DFT results

formula & system & theory & remark & lower bound on log10 of the ratio of uptake rates, Ru(0001) to La₂O₃, at 150 °C & lower bound on log10 of the ratio of uptake rates, Ru(0001) to La₂O₃, at 250 °C & lower bound on log10 of the ratio of uptake rates, Ru(0001) to La₂O₃, at 350 °C & upper limit of the common logarithm of the uptake rate on Ru(0001) divided by that on La₂O₃, 150 °C & upper limit of the common logarithm of the uptake rate on Ru(0001) divided by that on La₂O₃, 250 °C & upper limit of the common logarithm of the uptake rate on Ru(0001) divided by that on La₂O₃, 350 °C \\
\hline
bare Ru(0001) versus hydroxylated hexagonal La2O3(0001), with 10.0 OH per nm² & initial uptake of tricarbonyl(trimethylenemethane)ruthenium with no inhibitor, precursor at 10 Pa & transition-state theory on rev-vdW-DF2//r2SCAN+rVV10 (no better than guessing on published processes) & this method missed its lab check on sticking probabilities; first steps on ideal surfaces, not a film's selectivity; the limits are for a further step that takes 1 s or no time; the slab has a lower form; this approach missed its lab check on selectivity; uptake on Ru(0001) may be too high & 6.0 & 5.9 & 5.8 & 7.7 & 9.9 & 11.3 \\